Simulation summary

| Formula | Symmetry | Case | Functional | Remark | Formation enthalpy [eV] |
|---|---|---|---|---|---|
| LuScSi2O7 | C2 | neutral Va(O) (site 3 of 4), 33-atom supercell, elemental reference states | PBEsol | - | 5.50 |
| Mg2PtAg | P4/mmm | neutral Va(Mg), 32-atom supercell, elemental reference states | WC | doubtful: it includes the strain energy of another functional's geometry | 2.27 |
| YScInN3 | P3m1 | neutral Y(In), 24-atom supercell, elemental reference states | r2SCAN | - | -3.84 |
| Sn2S3Se | P3m1 | neutral H(i), 24-atom supercell, elemental reference states | rev-vdW-DF2 | doubtful: it includes the strain energy of another functional's geometry | 0.64 |
| TaNbC | C2/m | neutral Va(C), +1.5% biaxial (11-20) strain, 24-atom supercell, elemental reference states | PBE | - | 3.09 |
| SnGeSiN4 | Cm | neutral Va(Ge) (6-fold site), 28-atom supercell, elemental reference states | PBE | doubtful | 5.81 |
| SnGeO2 | P4/nmm | neutral Cu(i), 32-atom supercell, elemental reference states | r²SCAN+rVV10 | - | 2.66 |
| Nb2InC MAX phase | P6_3/mmc | neutral C(In), 32-atom supercell, elemental reference states | r2SCAN | doubtful: it includes the strain energy of another functional's geometry | 3.20 |
| Sn2Ge2SSe3 | R3m | neutral S(Sn) (next to 3 Se), 32-atom supercell, elemental reference states | TPSS | doubtful: it includes the strain energy of another functional's geometry | 2.02 |
| B2 RuAl | - | neutral Al(Ru), Al-rich case, periodic cell with 32 atoms | PBE | doubtful: it includes the strain energy of another functional's geometry | -1.02 |
| ZrRuNiSi2 | I-4m2 | neutral Va(Si), 25-atom supercell, elemental reference states | r2SCAN | - | 3.17 |
| NiO | R-3m | neutral O(i), O-rich case, periodic cell with 28 atoms | AM05 | doubtful: it includes the strain energy of another functional's geometry | 1.44 |
| Cd3HgSe4 | P-43m | neutral Cd(Hg), 32-atom supercell, elemental reference states | revPBE | doubtful: it includes the strain energy of another functional's geometry | -0.62 |
| KZnP | P6_3/mmc | neutral Va(K), -1% biaxial (0001) strain, 24-atom supercell, elemental reference states | vdW-DF-C09 | - | 2.59 |
| CdZn3O4 | P3m1 | neutral Cd(Zn) (site 2 of 3), 32-atom supercell, elemental reference states | PBEsol | - | 1.11 |
| Zr2Ga | I4/mcm | neutral Va(Ga), Zr-rich case, periodic cell with 24 atoms | r2SCAN | doubtful: it includes the strain energy of another functional's geometry | 1.12 |
| Hg4SnGeSe8 | C2 | neutral Va(Hg) (site 3 of 3), 28-atom supercell, elemental reference states | PBEsol | doubtful: it includes the strain energy of another functional's geometry | 1.90 |
| Li2GaAlO4 | C2/m | neutral Al vacancy, 32-atom cell, from the pure elements | PET-OMat-S (machine-learned potential) | - | 11.25 |
| Hf2CN | R-3m | neutral N(C), 52-atom supercell, elemental reference states | PBEsol | - | -1.68 |
| rutile-type SiO2 | - | neutral Va(O), Si-rich case, periodic cell with 24 atoms | PBE+D4 | - | 2.43 |
| CaTaO3 | Pm-3m | neutral Va(O), 40-atom supercell, elemental reference states | MACE-MPA-0 (machine-learned potential) | - | 3.21 |
| LuIn2GaO6 | R3 | neutral In(Ga), 40-atom supercell, elemental reference states | PBE+D4 | doubtful: it includes the strain energy of another functional's geometry | 0.49 |
| LiRh | P-6m2 | neutral Li(i), Li-rich case, periodic cell with 36 atoms | PET-MAD-S 1.6 (machine-learned potential) | - | 1.02 |
| LiF | Fm-3m | neutral F interstitial, 32-atom cell, Li-rich | LDA | doubtful: it includes the strain energy of another functional's geometry | 8.05 |